MnAl$_{6}$Si$_{2}$ (space group P$\bar{6}$2m, no. 189) was studied in r2SCAN, where its bulk modulus equals 92 GPa.

Y$_{2}$Ni$_{7}$Al$_{12}$ (space group P$\bar{6}$, no. 174) was studied in r2SCAN, where its bulk modulus equals 127 GPa.

Within r2SCAN, BaSrCa$_{2}$ (space group F$\bar{4}$3m, no. 216) is found to have a bulk modulus of 13 GPa.

Ta2Rh2InSb (space group I-42d) was studied in r2SCAN, where its bulk modulus equals 178 GPa.

Within r2SCAN, CaZrO$_{3}$ (space group Cmcm, no. 63) is found to have a bulk modulus of 147 GPa. As measured, CaZrO3 (Pnma) has a bulk modulus of 154 GPa.

AgPdAuO4 (space group Imma) was studied in r2SCAN, where its bulk modulus equals 123 GPa.

Sc$_{6}$GeP$_{2}$Te$_{3}$ (space group C2/m, no. 12) was studied in r2SCAN, where its bulk modulus equals 80 GPa.

LaPt$_{3}$P (space group I4mm, no. 107) was studied in r2SCAN, where its bulk modulus equals 167 GPa.

2H-MoS$_{2}$ (space group P6$_{3}$/mmc, no. 194) was studied in r²SCAN+rVV10, where its bulk modulus equals 55 GPa. Experimentally, it has a bulk modulus of 53.4 GPa.

Ba3WO5Cl2 (space group Cmcm) was studied in r2SCAN, where its bulk modulus equals 47 GPa.

MnWN$_{2}$ (space group Pbcm, no. 57) was studied in r2SCAN, where its bulk modulus equals 267 GPa.

WTe$_{2}$ (space group C2/m, no. 12) was studied in r²SCAN+rVV10, where its bulk modulus equals 42 GPa.

Within r2SCAN, SrPd$_{4}$AlSn$_{2}$ (space group R$\bar{3}$m, no. 166) is found to have a bulk modulus of 80 GPa.

Mg$_{3}$Rh$_{2}$CuIn$_{3}$ (space group P$\bar{6}$2m, no. 189) was studied in r2SCAN, where its bulk modulus equals 92 GPa.

NiCoTeO6 (space group P42nm) was studied in r²SCAN+U, where its bulk modulus equals 195 GPa.

Within r2SCAN, PdAg$_{2}$Al$_{6}$ (space group Immm, no. 71) is found to have a bulk modulus of 101 GPa.